We ran r²SCAN on CoSi2 (space group Fm-3m) (fluorite-type structure, under a constant hydrostatic pressure of 4 GPa, in shear on (001) along [110], other stresses relaxed, stress and strain counted from the hydrostatic state) (remark: past the first instability in r2SCAN) and found that its minimum eigenvalue of the acoustic tensor at 14% shear strain is 0.0 GPa.
We ran ωB97M-V//ωB97X-D3(BJ) on gaseous Ru(acac)(cod)⁻ (anion of: (acetylacetonato)(1,5-cyclooctadiene)ruthenium) and found that its multiplicity of the electronic ground state is 1.
When the gas-phase oxidative addition RhCp + HI → RhHCpI is calculated with CCSD(T)//ωB97X-D3(BJ) (remark: the same calculation in ωB97M-V missed its lab check on activation energies; its basis overbinds saddles with such heavy atoms, so the barrier is probably too low), the H(TS) − H(separated reactants) at 298 K on the triplet (S = 1) surface is -78.5 kJ/mol.
We ran HSE06 on r²SCAN geometries on a Ga atom (bonded to 4 O; 3.34 Å from the defect) at interstitial H (charge -1; as H on metal; nearest metals Ga at 1.6 Å, Ga at 2.3 Å, Zn at 2.6 Å, Zn at 3.1 Å and Zn at 3.3 Å) in amorphous 1:3:6 indium-gallium-zinc oxide (remark: such values missed their lab check; a learned potential made the glass; usually not the lowest form at this charge) and found that its ⁷¹Ga quadrupolar coupling constant C_Q is 24.0 MHz.
When a Zn atom (bonded to 4 O at 1.91 to 2.08 Å) in amorphous gallium zinc oxide with an atomic Ga:Zn ratio of 1:2 (defect-free, quenched sample 1) is calculated with r²SCAN with semicore states (remark: such values missed their lab check; a learned potential made the glass), the ⁶⁷Zn C_Q is 17.2 MHz.
We ran ωB97M-V//ωB97X-D3(BJ) on the reaction FeF(CO)⁺(g) → FeF⁺(g) + CO(g) (remark: not checked against measurements) and found that its reaction energy for dissociation at 0 K is 1.48 eV.
We ran LAK on r²SCAN geometries on a Zn atom (bonded to 4 O; 3.10 Å from the defect) at interstitial H (charge -1; as H on metal; nearest metals Ga at 1.6 Å, In at 2.9 Å, Zn at 2.9 Å, In at 3.1 Å and Zn at 3.1 Å) in amorphous InGaZnO4 of low density (4.75 g/cm³) (remark: such values missed their lab check; a learned potential made the glass; the structure isn't a minimum in HSE06; usually not the lowest form at this charge; includes a lasting rearrangement of the glass) and found that its ⁶⁷Zn C_Q is 18.3 MHz.
We ran HSE06 on distorted 1T-niobium ditelluride (r2SCAN structure, axes b < c < a) (remark: without dispersion, so weakly bound layers or chains may lie too far apart) and found that its v$_{F}$ (Fermi-surface average) is 4.11 ×10⁵ m/s.
We ran B2GP-PLYP-D3(BJ)//ωB97X-D3(BJ) on the gas-phase ion-pair formation e⁻ + BMe3(NMe3) → BMe2(NMe3)⁺ + CH3⁻ + e⁻ (remark: not checked against measurements) and found that its thermochemical threshold E$_{th}$(0 K) is 8.13 eV.
When the gas-phase dissociative electron attachment e⁻ + MoCp(CO)3 → MoCp(CO)2⁻ + CO is calculated with PBE0-D3(BJ)//ωB97X-D3(BJ) (remark: not checked against measurements), the thermochemical threshold E$_{th}$(0 K) is 0.62 eV.
When 1/2[1$\bar{1}$0](111) slip in AlAs (aluminum arsenide) (space group F$\bar{4}$3m) (in the shuffle set, with 2×10²⁰ free electrons per cm³) is calculated with r²SCAN (remark: not checked against measurements), the unstable SFE with both in-plane and out-of-plane relaxation is 1106 mJ/m² and the position of the unstable stacking fault as a fraction of the slip vector (normal and lateral relaxation) is 0.5.
When a Ge–B defect pair (GeSi–BSi) in alpha-quartz silicon dioxide (space group P3$_{2}$21) (charge 0, spin 1/2, about C1 symmetry, nucleus: Ge with 4 O at 1.72 to 1.77 Å, part of the defect, 1.77 Å from the atom with the most spin) is calculated with HSE06 (remark: the isotropic part lacks core polarization), the smallest-magnitude principal value of the ⁷³Ge hyperfine tensor is 23.3 MHz, the intermediate-magnitude principal value of the ⁷³Ge hyperfine tensor is 24.0 MHz and the largest-magnitude principal value of the ⁷³Ge hyperfine tensor is 25.0 MHz.
When the reactant complex of the gas-phase reaction Ru(EtCp)2 + C6H5OH → Ru(OC6H5)(EtCp) + EtCpH (singlet; second reactant: a molecular model of a phenolic hydroxyl; surface modeled: an oxidised carbon mask, or a resist; EtCpH: 1-ethylcyclopentadiene) is calculated with r²SCAN-D4//ωB97X-D3(BJ) (remark: not checked against measurements), the H$_{rel}$ (298 K, separated reactants as zero) is -32.2 kJ/mol.
We ran transition-state theory on HSE06-D3(BJ)//r²SCAN+rVV10 on MoF6 adsorbed on β-Si$_{3}$N$_{4}$(0001) with 6.0 OH/nm² and 6.0 NH/nm² (1.50 nm² cell, gas at 10 Pa) (remark: not checked against measurements; includes a surface proton's move; the slab has a lower form) and found that its base-10 logarithm of the equilibrium fractional coverage of the intact adsorbate at 250 °C, without reactions is -8.3.
We ran r²SCAN on Ni on La's site in hexagonal La2O3 (space group P-3m1) (in its lowest form at each charge) (remark: the supercell may bias an open shell's anisotropy; not checked against measurements) and found that its strain derivative of the defect formation energy, dE_f/dε, for biaxial tension in the (001) plane, q = -1, E$_{F}$ at the VBM is 94 meV/%, its rate of change of the formation energy with uniaxial-stress tensile strain along [100], q = -1, Fermi energy at the valence band edge, lowest value over orientations is 6 meV/% and its upper limit over orientations of the formation energy vs. tensile strain slope, uniaxial stress along [100], charge -1, Fermi energy at the valence band edge is 34 meV/%.
We ran r²SCAN on HSE06 geometries on a H–O defect pair (H$_\text{i}$–O$_\text{N}$) in Si$_{2}$N$_{2}$O (disilicon dinitride oxide) (space group Cmc2$_{1}$) (charge +1, spin 1/2, about C1 symmetry, nucleus: O with 2 Si at 1.61 to 1.62 Å, 2.42 Å from the atom with the most spin) (remark: this charge is never the stable one; in a test radical the isotropic part was over 25% off the all-electron value) and found that its ¹⁷O hyperfine coupling (A$_{xx}$ + A$_{yy}$ + A$_{zz}$)/3 is -19.8 MHz and its oxygen-17 anisotropic hyperfine constant b, defined by A∥ = a + 2b is -4.27 MHz.